First-principles data

At the GGA-PBEsol level, the zirconium iron germanide ZrFe$_6$Ge$_6$ (P6/mmm) (remark: not the ground state) shows a total magnetic moment per atom of 0.60 μ_B/atom.